DFT results

trigonal HfWSi2C4 (P3m1) | r2SCAN+SOC | ΔE_f: 0.02 eV atom⁻¹
HfTa2Pt2S10 (C2/m), +0.75% biaxial strain in the (100) plane | r2SCAN+D3(BJ) | wavenumber of the lowest-lying optical phonon at the Brillouin zone centre (negative if imaginary): 44.56 1/cm